Calculated properties

amorphous SiO2 with 4.1 OH per nm², band of the rock of CH3 bonded to C (mixed with the Hf-N stretch of N bonded to two C and Hf; the 4th highest in wavenumber of 4 such; one mode per cell) at the reacting site after the step O-H* + Hf(NEtMe)4 → O-Hf(NEtMe)3* + HNEtMe, 1.5 nm² cell by r2SCAN+rVV10 (remark: not checked against measurements; one small patch, and a learned potential made the glass; the product may have lower forms) => absolute IR intensity A per cell (E-field perpendicular to the surface) 0.0 km/mol
the aqueous half-reaction [RuO4(OH)]⁻ + H⁺ + e⁻ ⇌ [RuO4]⁻ + H2O by r2SCAN-D4/SMD//B3LYP-D4 with 12 explicit outer waters (remark: the method's mean absolute error on like measurements is 0.30 V; a relaxation didn't converge) => standard half-cell reduction potential versus SHE 1.65 V
amorphous In-Zn oxide (In:Zn = 1:5), O atom (bonded to 1 In and 4 Zn; 3.81 Å from the defect) at an O vacancy holding two H (charge +2; as one H on metal and a hydroxyl; the missing O was bonded to 3 In; nearest metals In at 2.1 Å, In at 2.2 Å, In at 2.9 Å, Zn at 3.5 Å and In at 3.6 Å) by LAK on r2SCAN geometries (remark: such values missed their lab check; a learned potential made the glass) => C_Q(¹⁷O) -2.11 MHz
gas-phase protolysis Si(CH3)3(N(CH3)2) + HCOOH → Si(CH3)3(OCHO) + HN(CH3)2 by transition-state theory with Eckart tunneling on r2SCAN-D4//ωB97X-D3(BJ) (remark: the same calculation in ωB97M-V missed its lab check on rates; overstated, as the saddle lies below the reactants) => log₁₀[k<sub>∞</sub>(100 °C)/(cm³ molec⁻¹ s⁻¹)] -17.0, log₁₀[k<sub>∞</sub>(200 °C)/(cm³ molec⁻¹ s⁻¹)] -16.8, log₁₀[k<sub>∞</sub>(300 °C)/(cm³ molec⁻¹ s⁻¹)] -16.6, log₁₀[k<sub>∞</sub>(400 °C)/(cm³ molec⁻¹ s⁻¹)] -16.4
bond scission in Si<sub>3</sub>H<sub>8</sub>* yielding SiH<sub>3</sub>SiHSiH<sub>3</sub>* + H* on Si-terminated CoSi<sub>2</sub>(111) after adsorption of an additional 16.1 Si atoms nm⁻², A = 1.12 nm² by rev-vdW-DF2 => Si–H distance in the transition state, breaking bond 1.73 angstrom, magnitude of the TS imaginary frequency with the slab atoms held fixed 429 cm⁻¹, net charge on the adsorbate at the saddle point (Bader partitioning) -0.21 e, ZPE correction to E<sub>a</sub>,fwd -0.10 eV
monolayer PtSe<sub>2</sub> on monolayer GaSe in parallel alignment, on sliding from AbbA BcA to AbbA CaB registry, site order bottom to top, uppercase = anion, coherently strained layers by r2SCAN+rVV10 (remark: not checked against measurements; the shear stress is rough) => peak interlayer shear stress (out of AbbA CaB stacking) 342 MPa
one Bi atom on free-standing monolayer 1H-MoS2 with one S vacancy in the upper face, where it lands from above by r2SCAN+rVV10 => Bader charge of Bi 0.35 e, m<sub>Hirshfeld</sub>(Bi) 0.22 Bohr magnetons, total magnetic moment 1 Bohr magnetons, closest Bi–Mo distance 2.87 angstrom
GaAs (gallium(III) arsenide) (F-43m), under (111)[11-2] shear, all other stress components relaxed by DFT (r2SCAN) => Cauchy shear stress τ under 21% shear deformation 5.50 GPa, Cauchy shear stress τ under 24.5% shear deformation 5.94 GPa, Cauchy shear stress τ under 28% shear deformation 6.18 GPa, Cauchy shear stress τ under 31.5% shear deformation 6.32 GPa, Cauchy shear stress τ under 35% shear deformation 6.37 GPa, Cauchy shear stress τ under 38.5% shear deformation 6.34 GPa
the gas-phase reaction HfCpCl3 + C6H5OH → Hf(OC6H5)CpCl2 + HCl, second reactant: a molecular model of a phenolic hydroxyl; surface modeled: an oxidised carbon mask, or a resist by ωB97X-D3(BJ) => ΔS‡(298 K, 1 bar) relative to separated reactants on the singlet surface -197.0 J/(mol K), zero-point energy correction to the activation enthalpy from separated reactants (singlet pathway) -8.7 kJ mol⁻¹
a-In–Ga–Zn–O with cation ratio In:Ga:Zn = 2:1:1, O atom (neighbours Ga at 1.87 Å (which has 5 O), In at 2.09 Å (4 O), In at 2.19 Å (5 O); 1.52 Å from the defect) at an O vacancy (charge +2; the missing O was bonded to 2 In, 1 Ga and 1 Zn; nearest metals In at 2.1 Å, Zn at 2.4 Å, Ga at 2.4 Å, In at 2.7 Å and In at 3.5 Å) by DFT (r2SCAN) (remark: such values missed their lab check; a learned potential made the glass; the structure isn't a minimum in HSE06) => C_Q(¹⁷O) 4.93 MHz, η (EFG) 0.56
amorphous In-Zn oxide (In:Zn = 1:3), O atom (bonded to 2 In and 2 Zn; 2.82 Å from the defect) at an O vacancy (charge +2; the missing O was bonded to 2 In and 2 Zn; nearest metals Zn at 1.8 Å, Zn at 2.4 Å, In at 2.6 Å, Zn at 2.6 Å and In at 2.7 Å) by HSE06 on r2SCAN geometries (remark: such values missed their lab check; a learned potential made the glass) => C_Q(¹⁷O) 5.28 MHz
Al<sub>7</sub>N<sub>8</sub>Sc (Cm), Re incorporated on the Sc sublattice, ordered phase of the alloy by hybrid DFT (HSE06) => closest rhenium–nitrogen distance, charge state +4 1.81 angstrom, off-centre displacement of the Re atom at charge +4 0.03 angstrom, closest rhenium–nitrogen distance, charge state +3 1.84 angstrom, off-centre displacement of the Re atom at charge +3 0.02 angstrom, closest rhenium–nitrogen distance, charge state +2 1.90 angstrom, off-centre displacement of the Re atom at charge +2 0.06 angstrom
the aqueous reaction HBr + Ga(OH)2(NH2)(H2O) → NH3 + GaBr(OH)2(H2O), undissociated molecules at 1 mol/L in pure water, no explicit solvent by LC-ωPBE-D3(BJ)/SMD//B3LYP-D4 (remark: checked against only a few measurements) => Gibbs free energy of reaction at 25 °C -26.1 kJ mol⁻¹
β-gallium(III) oxide (C2/m), C incorporated on the O sublattice, charge -1, at a 3-fold site of O, Cs symmetry, atom: the defect's C, with 3 Ga as neighbours by DFT (r2SCAN) => Einstein frequency along the stiffest axis (all other atoms fixed) 862 cm⁻¹, ν̃_E (intermediate-stiffness axis, all other atoms fixed) 816 cm⁻¹, lowest principal Einstein frequency of the atom with the rest of the lattice held fixed 346 cm⁻¹
lone sodium (Na) atom on free-standing monolayer h-BN with a six-atom vacancy (one ring) singly H-terminated at each of 6 rim atoms, relaxed adsorption geometry by r2SCAN+rVV10 (remark: this method missed its lab check) => normal distance to the central plane of the 2D layer 3.14 angstrom
TiSi<sub>2</sub> (titanium disilicide) (Fddd), Co diffusing by the vacancy mechanism, on the Ti sublattice, in a pair with one Ti vacancy, cell setting with a < b < c by DFT (r2SCAN) (remark: not checked against measurements; a structure wasn't relaxed in its final electronic state) => solute–vacancy binding enthalpy at 0 K (positive when the pair is bound) 0.47 eV
Σ99 (557)[1-10] symmetric tilt grain boundary in rock-salt MgO by hybrid DFT (HSE06) (remark: not checked against measurements) => W<sub>sep</sub> 2.92 J m-2
h-boron nitride (P6<sub>3</sub>/mmc), O incorporated on the N sublattice, at the measured lattice, charge +1, atom: N with 3 B at 1.41 to 1.47 Å, 2.5 Å from the defect by r2SCAN ΔSCF (remark: such values missed their lab check) => change in nitrogen 1s binding energy from its perfect-crystal value 1.39 eV, N 1s BE shift due to initial-state effects, relative to the perfect lattice 1.35 eV, final-state relaxation contribution to the N 1s BE shift from the perfect-lattice value 0.04 eV
the Σ77 (8-23)[11-2] symmetric tilt grain boundary in fcc Ir by DFT (r2SCAN) => smallest distance between two Ir atoms 2.45 angstrom
4H-SiC (P63mc), Ar migration by the interstitial mechanism, path: the lowest for long-range travel within one plane, charge 0 by DFT (PBEsol) (remark: not checked against measurements) => migration energy 1.98 eV, migration volume (positive if pressure raises the barrier) 2.5 Å³, dE_m/dε for in-plane biaxial strain, (001) plane (ε > 0 in tension) -135 meV/%, lowest (signed) strain coefficient of the migration energy among orientations, under uniaxial tension along [100] -63 meV/%, largest (most positive) strain coefficient of the migration energy among orientations, under uniaxial tension along [100] -32 meV/%
Ge–O scission by HF<sub>2</sub>⁻(aq) in the GeF<sub>3</sub>-OSiH<sub>3</sub> cluster representing the oxide of SiGe, explicit solvation by 3 further H2O, 1 mol dm⁻³ etchant, by an associative mechanism by ωB97M-V/SMD//B3LYP-D4 (remark: this method missed its lab check) => overall free-energy barrier ΔG‡ (25 °C, largest climb from the reactants or any earlier minimum) 46.7 kJ mol⁻¹, base-10 logarithm of the per-bond Eyring rate in s⁻¹ at 25 °C and an etchant concentration of 1 mol L⁻¹ 4.6
Au<sub>3</sub>In (Pmmn), r2SCAN-optimized geometry with lattice parameters a < c < b by HSE06 + Boltzmann transport with a constant mean free path (remark: the same calculation in r2SCAN missed its lab check; the mean Hall coefficient's sign depends on the scattering that is assumed) => ordinary R<sub>H</sub> (B ∥ a, B → 0, 295 K) -0.183 ×10⁻¹⁰ m³/C, normal Hall coefficient at 295 K (low field along b, negative for n-type conduction) 1.02 ×10⁻¹⁰ m³/C, 295 K low-field ordinary Hall coefficient (B along c, electrons negative, holes positive) 0.685 ×10⁻¹⁰ m³/C, ordinary ⟨R<sub>H</sub>⟩ (295 K, B → 0, orientation average) 0.509 ×10⁻¹⁰ m³/C
scission of surface-bound Si<sub>3</sub>H<sub>8</sub> into surface-bound SiH<sub>3</sub>SiH<sub>2</sub> and SiH<sub>3</sub> on the Ni/Si termination of NiSi(111) by r2SCAN+rVV10//rev-vdW-DF2 (remark: the same calculation in rev-vdW-DF2 missed its lab check) => barrier height from the adsorbed reactant to the transition state 0.39 eV, saddle-point energy with respect to the gaseous reactant -0.25 eV
amorphous Si<sub>3</sub>N<sub>4</sub> film surface with NH<sub>2</sub> and NH site densities of 4.3 and 4.3 nm⁻², respectively, reaction [C11H19O2]* + HfCl4 → Cl* + [C11H19O2]HfCl3 at a full inhibitor layer of 2,2,6,6-tetramethyl-3,5-heptanedione (enol) (bound by Hthd + NH2* → C11H19O2* + NH3; 1.7 per nm²), less one molecule per cell,, supercell area of 1.16 nm² by r2SCAN+rVV10 (remark: one patch of a glass that a learned potential made; the reference layer relaxed to a lower form; the slab has a lower form) => reacting Hf···O separation at the transition state 4.04 angstrom, reacting Cl···Si separation at the transition state 2.76 angstrom, reacting Hf···Cl separation at the transition state 4.00 angstrom, reacting O···Si separation at the transition state 1.79 angstrom
the aqueous cleavage of the Ge-H bond of GeH(GeH3)2-H (a cluster model of germanium) by OH⁻, 2 further explicit waters, etchant at 1 mol/L, associative path by PBE0-D3(BJ)/SMD//B3LYP-D4 (remark: this method missed its lab check; rough, as its top isn't a saddle; ωB97M-V's barriers for Ge and SiGe are far above those from measured etch rates) => overall free-energy barrier ΔG‡ (25 °C, largest climb from the reactants or any earlier minimum) 113.7 kJ mol⁻¹, base-10 logarithm of the per-bond Eyring rate in s⁻¹ at 25 °C and an etchant concentration of 1 mol L⁻¹ -7.1
gas-phase dissociative electron attachment e⁻ + HfEtCl2 → HfCl2⁻ + C2H5 by ωB97M-V//ωB97X-D3(BJ) (remark: not checked against measurements) => thermochemical threshold E<sub>th</sub>(0 K) 1.53 eV
perovskite SrTiO3 with 3 Ba for Sr in 4 formula units, lowest arrangement found, (111) film at +2% biaxial strain, space group Pm, pseudocubic axes a ≤ b ≤ c by r2SCAN+rVV10 (remark: not checked against measurements; for one orientation of the dopants; the cell is polar, so this may be a frozen ferroelectric's response; omits the quantum motion that keeps real SrTiO3 non-polar; includes local shifts around the defects) => ionic polarization P<sub>ion</sub> (nominal charges) 28.1 μC/cm²
trisilylamine adsorbed on hydroxylated bixbyite Y2O3(111), with 3.1 bridging OH per nm², coverage 0.52 × 10¹⁴ cm⁻², molecular state by r2SCAN+rVV10 => surface distortion energy 0.86 eV, distortion energy of the adsorbate, E<sub>dist</sub>,ads 2.96 eV, interaction energy between the distorted adsorbate and distorted surface -5.79 eV, adsorption energy contribution from nonlocal vdW correlation -0.51 eV
the gas-phase reaction Sn(tBu)(NMe2)3 + HF → SnF(NMe2)3 + isobutane by transition-state theory on CCSD(T)//PBE0-D3(BJ) (remark: not checked against measurements; the barrier from the reactants' complex may be much higher) => log10 k<sub>eff</sub> (s⁻¹) per molecule at 100 Pa co-reactant pressure and 200 °C -10.4, log10 k<sub>eff</sub> (s⁻¹) per molecule at 100 Pa co-reactant pressure and 300 °C -8.1, log10 k<sub>eff</sub> (s⁻¹) per molecule at 100 Pa co-reactant pressure and 400 °C -6.6
wurtzite-structure GaN with 8.33% of its cation sites occupied by Gd, (0001)-oriented film at +2% biaxial strain, single Ga<sub>44</sub>Gd<sub>4</sub>N<sub>48</sub> special quasirandom structure by DFT (LDA) (remark: not checked against measurements) => ε<sub>⊥</sub>^S (static, E ⊥ c) 11.04, static dielectric tensor component ε<sub>33</sub> at fixed strain 12.36
amorphous In<sub>2</sub>O<sub>3</sub> containing one interstitial H<sub>2</sub> molecule by DFT (r2SCAN) (remark: a learned potential made the glass; not checked against measurements) => SD of the minimum one-step H<sub>2</sub> hopping barrier across sites bordering voids (charge state 0) 0.36 eV, site-to-site standard deviation of the lowest barrier for splitting H<sub>2</sub> into one metal-bonded hydrogen and a hydroxyl group in a single hop (sites beside voids, charge 0) 0.04 eV
Ru(10-15) with adsorbed CH<sub>2</sub>CHC(C)O by rev-vdW-DF2 => q<sub>ads</sub> (Bader) -1.02 e, work function shift on adsorption at 1 adsorbate per 1.35 nm² -0.05 eV, upper end of the adsorbate's harmonic vibrational spectrum 3127 cm⁻¹